Simulation summary

the gas-phase ion-pair formation e⁻ + NiF(dmap) → NiF⁻ + dmap⁺ (rearranged) + e⁻ (dmap: 1-dimethylamino-2-propoxo) was studied in ωB97M-V//ωB97X-D3(BJ) (remark: not checked against measurements; a ground state's spin is unsure; an electronic state is unsure), where its thermochemical onset at 0 K equals 7.88 eV. Bis(dimethylamino)dimethylsilane adsorbed on amorphous Al₂O₃ surface bearing 7.2 OH groups per nm² (lateral cell area: 1.11 nm²) was studied in r2SCAN+rVV10 (remark: not checked against measurements; one patch of a glass that a learned potential made; the slab has a lower form), where its E_ads of the molecule (negative = bound) equals -1.41 eV. Within r2SCAN+rVV10, the reaction Hf-O + H2 → Hf-H + H-O of one molecule with one Hf-O bond in glassy HfSiO₄ (at one 1.94 Å bond picked for a low transition state and for a low product, with the attacked Hf bonded to 7 O, and the leaving O to 2 Hf at an angle of 122° to the bond, with the molecule beside it, before it reacts) (remark: a learned potential made the glass; other bonds change too) is found to have a d(Hf–O) between the attacked and leaving atoms of 1.96 Å, a distance of the molecule's attacking hydrogen atom from the attacked hafnium atom of 2.32 Å, a distance d(H–H) between the molecule's attacking atom and the atom being transferred of 0.76 Å and a separation between the departing oxygen and the hydrogen being transferred of 2.21 Å. Rhodium at the silicon position in beta-trisilicon tetranitride (charge-state-specific ground-state geometry) was studied in DD-r2SCAN (remark: the supercell may bias an open shell's anisotropy; not checked against measurements), where its slope of the defect formation energy versus biaxial strain in the (001) plane (tensile positive) for charge state 0 equals -153 meV/%, its rate of change of the formation energy with uniaxial-stress tensile strain along [100], q = 0, lowest value over orientations equals -165 meV/% and its strain sensitivity of the defect formation energy under [100] uniaxial tensile stress, signed maximum over orientations (q = 0) equals 21 meV/%. Within ωB97M-V/SMD//B3LYP-D4, the first transition state in the aqueous cleavage of the Si-O bond of Si(OCH2CH3)3-OCH2CH3 by acid hydrolysis with H3O⁺ (3 further explicit waters, etchant at 1 mol/L, associative path; at this point: Si-O forms and H transfer) is found to have a Wiberg index of the scissile Si–O bond to the leaving group of 0.49, an IAO atomic charge at the Si centre of 1.87 e, an intrinsic atomic orbital (IAO) charge of the departing oxygen of -0.57 e and a Si-O WBO (bond being formed) of 0.21. the gas-phase reaction Al(iBu)Cl2 → AlCl2 + iBu was studied in r2SCAN-D4//PBE0-D3(BJ) (remark: not checked against measurements), where its BDE at 298 K equals 304.9 kJ/mol. Ti₅O₉ (P-1) was studied in r2SCAN+rVV10//rev-vdW-DF2 (remark: not checked against measurements; open d shells are described poorly without a U; a lower electronic state may exist), where its ΔEf equals -3.34 eV atom⁻¹. In experiments on it, the formation enthalpy is -4319.5 kJ/mol (298 K). Within r2SCAN, migration of the Ge_W–V_W pair in W (wolfram) (path: the lowest for long-range travel) (remark: the same calculation in PBEsol missed its lab check) is found to have a migration volume (positive if pressure raises the barrier) of 0.4 Å^3, a lowest slope of migration energy vs. tensile biaxial strain in the (110) plane among hop orientations of -82 meV/%, a biaxial strain sensitivity of the activation energy for migration, (110) plane, tension positive, signed maximum over orientations of 47 meV/%, a lower limit over orientations of the slope of hopping barrier versus tensile strain, uniaxial loading along [100] of -15 meV/% and a highest change in migration barrier per unit tensile strain over all orientations, uniaxial stress along [100] of 2 meV/%. single K atom on freestanding GaS monolayer with one S vacancy in the top S layer was studied in HSE06+rVV10 on r2SCAN+rVV10 geometries (remark: not checked against measurements; may not be converged), where its Ea for penetration of the sheet from above, from the landing site equals 3.64 eV and its energy barrier for penetration through the sheet from below, measured from the landing site equals 3.71 eV. Within optB88-vdW//rev-vdW-DF2, Al–F bond cleavage in Al(CH₃CH(CH₂)CH₃)F₂* yielding Al(CH₃CH(CH₂)CH₃)F* and F* on the Al/Ni termination of NiAl(110) (remark: the same calculation in rev-vdW-DF2 missed its lab check; no saddle was found on the path; the top lies below the separated reactants or products) is found to have an E_max(proposed path) − E(adsorbed reactant) of 0.68 eV and a peak energy of the proposed reaction pathway with respect to the gaseous reactant of -1.33 eV. Zinc at the gallium position in β-gallia (C2/m) (q = -1 defects at 1x10^20 cm^-3 on fourfold (tetrahedral) Ga sites, ignoring scattering from mobile carriers) was studied in HSE06 (partly with r2SCAN force constants) + T-matrix and Boltzmann transport (remark: the same calculation in r2SCAN missed its lab check on dopants that give free carriers; the defect's scattering is probably a little low), where its mode-averaged phonon-defect scattering rate at ν = 1.5 THz equals 0.37 ns⁻¹, its mode-averaged phonon-defect scattering rate at ν = 2 THz equals 1.6 ns⁻¹, its mode-averaged phonon-defect scattering rate at ν = 3 THz equals 8.9 ns⁻¹, its mode-averaged phonon-defect scattering rate at ν = 4 THz equals 27 ns⁻¹ and its mode-averaged phonon-defect scattering rate at ν = 6 THz equals 45 ns⁻¹. the elementary step CH₂C(C)CH₂* + O* → CH₂C(C)CH* + OH* on Ru(0001) was studied in harmonic transition-state theory on r2SCAN+rVV10//rev-vdW-DF2 (remark: the same calculation in rev-vdW-DF2 missed its lab check on barriers), where its 200 °C forward rate constant per site at unit coverages, log10(k/s⁻¹) equals -5.0, its 300 °C forward rate constant per site at unit coverages, log10(k/s⁻¹) equals -1.9, its 400 °C forward rate constant per site at unit coverages, log10(k/s⁻¹) equals 0.4 and its common logarithm of the rate constant of the back reaction in s⁻¹ per site, at 300 °C and unit coverages equals 4.9. Within optB88-vdW//rev-vdW-DF2, the reaction Rh(cod)(Cp)* → Rh(cyclo[CCHCHCHCH])(cod)* + H* on Rh(111) precovered with 3.8 NH per nm² (1.57 nm² cell, cod: 1,5-cyclooctadiene) (remark: the same calculation in rev-vdW-DF2 missed its lab check on clean surfaces' barriers; any barrier to entering the layer is left out) is found to have an ETS − E(gas-phase reactant) of -0.85 eV. Within r2SCAN on PBEsol geometries, germanium atoms randomly occupying silicon lattice sites in NiSi₂ (nickel disilicide) (Fm-3m) (5.8 defects per 100 lattice sites, i.e. 9% of the Si sublattice) is found to have an estimated relative weight of Ni states in the Fermi-level PDOS of 65 %, an estimated relative weight of Si states in the Fermi-level PDOS of 30 % and an estimated relative weight of Ge states in the Fermi-level PDOS of 5 %. Within HISS, interstitial H near the strained-Si₀.₇₅Ge₀.₂₅/Si(001) interface (pseudomorphic) (bonded to 2 Si (charge +1) or 1 Si (charge -1), 6.8 Å into Si from interface 1) (remark: one site in one model; a metastable level in HSE06; the same calculation in HSE06 missed its lab check) is found to have a thermodynamic charge transition level ε(+1/0) referenced to the Si₀.₇₅Ge₀.₂₅ valence band maximum of 0.90 eV and a thermodynamic charge transition level ε(0/-1) referenced to the Si₀.₇₅Ge₀.₂₅ valence band maximum of 0.64 eV. Ga on Al's site next to a vacancy of N in wurtzite AlN (P63mc) (charge +1, atom: Al with 3 N at 1.86 to 1.87 Å, 2.0 Å from the defect) was studied in r2SCAN ΔSCF (remark: such values missed their lab check, which had only other elements), where its EB(Al 2p) − EB(Al 2p, perfect crystal) equals 0.79 eV, its initial-state term of ΔEB(Al 2p) (defective minus perfect crystal) equals 1.16 eV and its final-state relaxation contribution to the Al 2p BE shift from the perfect-lattice value equals -0.37 eV. Within r2SCAN+rVV10//rev-vdW-DF2, the reaction Al(MeCp)Cl* → Al(MeCp)* + Cl* on Al/Sc-terminated Al3Sc(111) (remark: the same calculation in rev-vdW-DF2 missed its lab check) is found to have an activation barrier relative to the adsorbed reactant of 0.04 eV. Within r2SCAN, an O atom (bonded to 1 In and 3 Zn; 3.60 Å from the defect) at interstitial H (charge +1; as a hydroxyl; nearest metals Zn at 2.4 Å, In at 2.8 Å, Zn at 2.8 Å, Zn at 2.8 Å and In at 2.9 Å) in amorphous ternary oxide containing indium and zinc in a mole ratio of 1 to 5 (remark: not checked against measurements; a learned potential made the glass; includes a lasting rearrangement of the glass; without the cell's charged background, about 0.2 eV higher per unit of positive charge; with the core hole its sign may differ) is found to have an initial-state contribution to the O 1s binding energy shift from the average over O atoms in the defect-free film of -0.04 eV and a change in the atom's initial-state O 1s binding energy on introducing the defect of -0.12 eV. Within HSE06 on r2SCAN geometries, an In atom (bonded to 5 O; to 6 O without the defect; 2.44 Å from the defect) at an O vacancy holding two H (charge +2; as one H on metal and a hydroxyl; the missing O was bonded to 3 In and 1 Ga; nearest metals Ga at 1.9 Å, In at 2.3 Å, In at 2.4 Å, In at 2.6 Å and In at 3.5 Å) in a-InGaZnO₄ (low density, 5.53 g/cc) (remark: such values missed their lab check, which had only other elements; a learned potential made the glass; includes a lasting rearrangement of the glass) is found to have an indium-115 quadrupolar coupling C_Q of -238 MHz. Within rev-vdW-DF2//r2SCAN+rVV10, the etch step (*Si)(*SiH)2SiF + HCl(g) → (*SiH)2SiClF + *SiH (HCl breaking the Si-Si back bond) on H-covered Si(110) with one adatom bound to each topmost Si (periodic slab with a lateral area of 1.25 nm²) (remark: r2SCAN+rVV10 missed its lab check on barriers) is found to have a forward barrier from the adsorbed state of 1.96 eV, an ETS (relative to separated reactants) of 1.74 eV and a ΔE‡_rev of 2.32 eV. lone aluminum atom on a free-standing one-layer 1H-MoSe₂ membrane with one vacant Se column (two Se atoms missing) was studied in r2SCAN+rVV10 (remark: not checked against measurements), where its penetration barrier through the sheet from the landing site equals 1.43 eV and its energy barrier for passing through the monolayer from its lowest-energy site equals 1.54 eV. Within HSE06, amorphous indium gallium oxide (1:5 In:Ga) with one O replaced by N (O site originally coordinated by two Ga at 1.83 and 1.85 Å and one In at 2.13 Å) (remark: a learned potential made the glass; not checked against measurements, and a related check on crystals missed; a single hole may be bound too weakly; one site in one model) is found to have a trap depth Ec − Et (1+/0) of 1.74 eV, a trap depth Ec − Et (0/1−) of 1.05 eV, a trap level Et − Ev (1+/0) of 1.52 eV and a trap level Et − Ev (0/1−) of 2.21 eV. the reaction Co(iPr-dad)2* → Co(iPr-dad)* + iPr-dad* on Al/Co-terminated CoAl(110) (iPr-dad: 1,4-diisopropyl-1,4-diazabutadiene) was studied in rev-vdW-DF2 (remark: DFT didn't follow the whole path), where its d(Co–N) at the transition state for the bond being cleaved equals 2.71 Å, its ν_imag of the transition state (magnitude, slab frozen) equals 64 cm^-1, its net Bader charge on the adsorbate in the activated complex equals -1.47 e and its zero-point energy correction to the forward activation energy equals -0.07 eV. Within r2SCAN on r2SCAN+rVV10 geometries, a surface Hf atom (bonded to 6 O, and to As of the adsorbate; 1.9 Å below the adsorbate-free surface's top heavy atom) beside intact adsorbed AsH3 on hydroxylated monoclinic HfO2(-111), with 2.3 terminal OH and 2.3 bridging OH per nm² (coverage 0.76 per nm²) is found to have an atoms-in-molecules (AIM) charge on Hf in the ground state of 2.61 e and a Hf Bader charge (core-hole state, incl. hole charge) of 2.72 e.